DFT results

| Formula | System | Theory | Remark | Ligand-uptake reaction energy [eV] |
|---|---|---|---|---|
| fluorinated monoclinic HfO2(-111) surface at a F coverage of 18.3 nm⁻² | reaction Hf(acac)2* + F* + Sn(acac)2(g) → Hf(acac)3* + SnF(acac)(g) at a top Hf atom (originally bonded to 6 F; already out on the surface, 6.3 Å from its lattice site), surface: rebuilt, cell area: 1.31 nm² | HSE06-D3(BJ)//r2SCAN+rVV10 | not checked against measurements; crowded by its periodic images; the surface has many rebuilt forms, and lower ones may exist; the surface is metastable, as it has a lower form | -0.38 |